Simulation summary

1. C15 ZrMo2: LDA (VWN) electronic density of states near the Fermi level (within about 0.2 eV) 0.573 states/eV per atom